DFT results

TiBrCl2 in P1 by rVV10 → E_form -1.72 eV/atom
ZrLaAs in P4/nmm by MS-PBEl → density of electronic states g(E) within roughly 0.2 eV on either side of the Fermi level 0.816 states/eV per atom
ordered RhCd0.5Hg1.5 in Cmmm by vdW-DF-cx → density of electronic states g(E) within roughly 0.2 eV on either side of the Fermi level 0.384 states/eV per atom
ordered In0.5Al0.5P0.5Sb0.5 in R3m by r²SCAN → frequency of the lowest Γ-point optical mode (negative values denote imaginary frequencies) 36.42 cm^-1
B1 CrC, biaxially strained by +1.6% in the (110) plane, cell otherwise fixed by r2SCAN+SOC → net magnetization 0.96 Bohr magnetons per atom
Al2LaYSi2 in P-3m1 by HSE06 → E_form -0.71 eV/atom
BaSr2Cd in I4/mmm by PET-OMat-S (machine-learned potential) → polycrystalline shear modulus in the Voigt-Reuss-Hill approximation 8.69 GPa, aggregate Young's modulus Y (VRH) 21.38 GPa, C11 24.21 GPa, C12 9.31 GPa, C13 7.97 GPa, C33 20.63 GPa
ZnNa2Cl4 in Cmmm by PBEsol (remark: without LO-TO splitting) → highest Γ-point phonon frequency 232 cm^-1
PtRuO4 in Cmmm by PBEsol → net magnetization 0.06 Bohr magnetons per atom
CsCl-type FeSi by rSCAN → mean magnitude of the group velocity on the Fermi surface 1.371 10⁵ m/s
SnCoFe2 in F-43m by LDA → net magnetization 1.46 Bohr magnetons per atom
Pt5Ta in C2/m, biaxially strained by +3% in the (001) plane, cell otherwise fixed by r²SCAN → frequency of the lowest Γ-point optical mode (negative values denote imaginary frequencies) 78.74 cm^-1
ordered Hf0.5Zr0.5Se1.5Te0.5 in P3m1 by r2SCAN+D3(BJ) → E_form -1.42 eV/atom
Heusler SnPd2Sc, +3% axial strain in the [001] direction by r²SCAN → ρ 8.917 g cm⁻³, average nearest-neighbor distance 2.835 Å, shortest Sn–X distance (X in the first shell) 2.835 Å, largest Sn–ligand distance in the first coordination shell 2.835 Å, mean ε_trans -1.323 %
Sn2AsSe in R-3m, on the lattice of Sn2AsTe by LDA (remark: doubtful) → mean magnitude of the group velocity on the Fermi surface 6.439 10⁵ m/s
CdHgZnTe3 in Imm2 by WC → E_form -0.30 eV/atom